First-principles data

hexagonal PrPtSb [P6₃mc, No. 186] was studied in r2SCAN, where its photon-energy span of the hyperbolic band equals 0.00 eV, its CIELAB chroma C*ab equals 9, its L* value equals 74, its a* value equals 2, its b* (yellowness/blueness) equals 8 and its smallest eigenvalue of the plasma frequency tensor equals 1.62 eV.

monoclinic CrTiTe₄ [C2/m, No. 12] was studied in r2SCAN, where its photon-energy span of the hyperbolic band equals 0.00 eV, its CIELAB chroma C*ab equals 3, its L* value equals 68, its a* value equals 3, its b* (yellowness/blueness) equals 2 and its smallest eigenvalue of the plasma frequency tensor equals 2.15 eV.

monoclinic Sc₅O [C2/c, No. 15] was studied in r2SCAN, where its photon-energy span of the hyperbolic band equals 0.00 eV, its CIELAB chroma C*ab equals 1, its L* value equals 75, its a* value equals -1, its b* (yellowness/blueness) equals 1 and its smallest eigenvalue of the plasma frequency tensor equals 1.19 eV.

tetragonal PdCu₅Al₂ [P4/mmm, No. 123] was studied in r2SCAN, where its photon-energy span of the hyperbolic band equals 0.00 eV, its CIELAB chroma C*ab equals 15, its L* value equals 86.3, its a* value equals 4, its b* (yellowness/blueness) equals 15 and its smallest eigenvalue of the plasma frequency tensor equals 5.69 eV.

PtInGe [F-43m] was studied in r2SCAN, where its photon-energy span of the hyperbolic band equals 0.00 eV, its CIELAB chroma C*ab equals 3, its L* value equals 76.7, its a* value equals 3, its b* (yellowness/blueness) equals -1 and its smallest eigenvalue of the plasma frequency tensor equals 6.53 eV.

triclinic Ni₃ZnSi₂ [P1, No. 1] was studied in r2SCAN, where its photon-energy span of the hyperbolic band equals 0.00 eV, its CIELAB chroma C*ab equals 3, its L* value equals 78, its a* value equals 0.00, its b* (yellowness/blueness) equals 3 and its smallest eigenvalue of the plasma frequency tensor equals 3.20 eV.

rhombohedral Y₂In₂Se [R-3m, No. 166] was studied in r2SCAN, where its photon-energy span of the hyperbolic band equals 0.00 eV, its CIELAB chroma C*ab equals 12, its L* value equals 77, its a* value equals -3, its b* (yellowness/blueness) equals 11 and its smallest eigenvalue of the plasma frequency tensor equals 3.68 eV.

D019 WIr₃ [P6₃/mmc, No. 194] was studied in r2SCAN, where its photon-energy span of the hyperbolic band equals 0.00 eV, its CIELAB chroma C*ab equals 3, its L* value equals 80.1, its a* value equals -2, its b* (yellowness/blueness) equals -2 and its smallest eigenvalue of the plasma frequency tensor equals 4.82 eV.

Within r2SCAN, orthorhombic Y₃Cu₄Si₄ [Immm, No. 71] is found to have a photon-energy span of the hyperbolic band of 0.00 eV, a CIELAB chroma C*ab of 2, a L* value of 74, an a* value of 2, a b* (yellowness/blueness) of -1 and a smallest eigenvalue of the plasma frequency tensor of 2.43 eV.

Within r²SCAN+rVV10, cubic AsTe [Fm-3m, No. 225] is found to have a photon-energy span of the hyperbolic band of 0.00 eV, a CIELAB chroma C*ab of 1, a L* value of 97.6, an a* value of 1, a b* (yellowness/blueness) of 0.0 and a smallest eigenvalue of the plasma frequency tensor of 11.31 eV.

Within r²SCAN+rVV10, Zr2Nb2C3 [C2/m] is found to have a photon-energy span of the hyperbolic band of 0.00 eV, a CIELAB chroma C*ab of 3, a L* value of 73, an a* value of 3, a b* (yellowness/blueness) of 2 and a smallest eigenvalue of the plasma frequency tensor of 3.08 eV.

Within r2SCAN, L10 MnGa [P4/mmm] is found to have a photon-energy span of the hyperbolic band of 0.00 eV, a CIELAB chroma C*ab of 2, a L* value of 74, an a* value of 2, a b* (yellowness/blueness) of 0.0 and a smallest eigenvalue of the plasma frequency tensor of 3.20 eV.

Y2PdSb2 [P-4m2] was studied in r²SCAN+rVV10, where its photon-energy span of the hyperbolic band equals 0.00 eV, its CIELAB chroma C*ab equals 1, its L* value equals 68.7, its a* value equals 0.00, its b* (yellowness/blueness) equals -1 and its smallest eigenvalue of the plasma frequency tensor equals 2.01 eV.

orthorhombic SrLaZn₁₀ [Pmmm, No. 47] was studied in r2SCAN, where its photon-energy span of the hyperbolic band equals 0.00 eV, its CIELAB chroma C*ab equals 3, its L* value equals 83.8, its a* value equals -3, its b* (yellowness/blueness) equals -1 and its smallest eigenvalue of the plasma frequency tensor equals 3.94 eV.

monoclinic HfNb₅C₅ [C2/m, No. 12] was studied in r2SCAN, where its photon-energy span of the hyperbolic band equals 0.00 eV, its CIELAB chroma C*ab equals 6, its L* value equals 77, its a* value equals -1, its b* (yellowness/blueness) equals 6 and its smallest eigenvalue of the plasma frequency tensor equals 3.02 eV.

Within r2SCAN, monoclinic PrY₃Zn₂ [P2₁/m, No. 11] is found to have a photon-energy span of the hyperbolic band of 0.00 eV, a CIELAB chroma C*ab of 5, a L* value of 79, an a* value of 1, a b* (yellowness/blueness) of 5 and a smallest eigenvalue of the plasma frequency tensor of 1.24 eV.

L21 Co₂TaAl was studied in r2SCAN, where its photon-energy span of the hyperbolic band equals 0.00 eV, its CIELAB chroma C*ab equals 6, its L* value equals 76, its a* value equals -5, its b* (yellowness/blueness) equals -3 and its smallest eigenvalue of the plasma frequency tensor equals 3.25 eV.

Within r2SCAN, YCu2Si2 [I4/mmm] is found to have a photon-energy span of the hyperbolic band of 0.00 eV, a CIELAB chroma C*ab of 5, a L* value of 75, an a* value of 5, a b* (yellowness/blueness) of 0.0 and a smallest eigenvalue of the plasma frequency tensor of 4.97 eV.

Within r2SCAN, YZrN [P-6m2] is found to have a photon-energy span of the hyperbolic band of 0.00 eV, a CIELAB chroma C*ab of 2, a L* value of 73, an a* value of -2, a b* (yellowness/blueness) of 1 and a smallest eigenvalue of the plasma frequency tensor of 1.87 eV.

rhombohedral Hf₂CN [R-3m, No. 166] was studied in r2SCAN, where its photon-energy span of the hyperbolic band equals 0.00 eV, its CIELAB chroma C*ab equals 33, its L* value equals 64, its a* value equals 20, its b* (yellowness/blueness) equals 27 and its smallest eigenvalue of the plasma frequency tensor equals 6.72 eV.

Within r2SCAN, La2Cu2In [P4/mbm] is found to have a photon-energy span of the hyperbolic band of 0.00 eV, a CIELAB chroma C*ab of 5, a L* value of 78, an a* value of -2, a b* (yellowness/blueness) of 5 and a smallest eigenvalue of the plasma frequency tensor of 3.05 eV.

hexagonal Hf₂Ta₂Al₃ [P6/mmm, No. 191] was studied in r2SCAN, where its photon-energy span of the hyperbolic band equals 0.00 eV, its CIELAB chroma C*ab equals 3, its L* value equals 83, its a* value equals -2, its b* (yellowness/blueness) equals 2 and its smallest eigenvalue of the plasma frequency tensor equals 2.77 eV.

Within r2SCAN, orthorhombic Cu₅Au [Cmmm, No. 65] is found to have a photon-energy span of the hyperbolic band of 0.00 eV, a CIELAB chroma C*ab of 9, a L* value of 85, an a* value of 0.00, a b* (yellowness/blueness) of 9 and a smallest eigenvalue of the plasma frequency tensor of 7.96 eV.

CaMgTl [P-62m] was studied in r2SCAN, where its photon-energy span of the hyperbolic band equals 0.27 eV, its CIELAB chroma C*ab equals 4, its L* value equals 83, its a* value equals 4, its b* (yellowness/blueness) equals 2 and its smallest eigenvalue of the plasma frequency tensor equals 2.55 eV.